Q: What does hybrid DFT (HSE06) give for Cu1 Pb4 Te5 Tl1 in I-4, no. 82?
A: The calculated band gap is 1.04 eV.

Task: estimate the linear response in PBEsol result for Ti2H5 in R-3m.
Answer: electron-phonon coupling λ 0.40

Task: estimate the r²SCAN+D4 result for C1 Cl2 Mo2 in P-3m1, no. 164.
Answer: volume 16.6 Å³ per atom

Task: estimate the r²SCAN+rVV10 result for LaPb2Sn2 in C2/m.
Answer: magnetic moment 0.00 μB per atom

Task: estimate the DFT (r2SCAN) result for thulium oxyselenide (Tm$_{2}$O$_{2}$Se) in I4/mmm, no. 139 (remark: 4f moments left out).
Answer: magnetic moment 0.00 μB per atom

Task: estimate the DFT (r2SCAN) result for CaNbO3 in Imma (remark: the magnetic order is undecided).
Answer: largest atomic moment 0.07 μB, magnetisation 0.03 T, size of the spin polarisation at Fermi level 8 % and lead of parallel spins over the best other order 1 meV per magnetic atom

Task: estimate the hybrid DFT (HSE06) result for Pb2 Se4 Th1 in I-42d, no. 122.
Answer: calculated least direct gap 2.06 eV and calculated band gap with spin-orbit coupling 1.38 eV

Task: estimate the r²SCAN+rVV10 result for In1 Pb2 S4 Tl1 in Cmmm, no. 65.
Answer: energy above competing phases 27 meV/atom

Q: What does DFT (r2SCAN) give for Mg1 Rh1 Sb1 in F-43m, no. 216?
A: The density is 6.93 g/cm³, the energy above competing phases is 31 meV/atom, the cohesive energy is 3.81 eV/atom and the states at Fermi level is 0.56 per eV per atom.

Task: estimate the hybrid DFT (HSE06) result for Ag2 Al2 S1 Te3 in C2, no. 5.
Answer: calculated least direct gap 2.16 eV

Task: estimate the r²SCAN+D4 result for Bi1 Ir1 Ti1 in F-43m, no. 216.
Answer: formation energy -0.56 eV per atom

Q: What does DFT (r2SCAN) give for KW2O6 in Fm-3m?
A: The least plasma energy over polarisations is 4.56 eV, the share of sunlight that a flat surface absorbs is 43 %, the plasmonic quality −ε1/ε2 at 633 nm is 0.56, the reflectance at 633 nm is 39 %, the transmittance of daylight through a film 10 nm thick is 97 % and the contrast of the reflectance between polarisations at 633 nm is 0 points.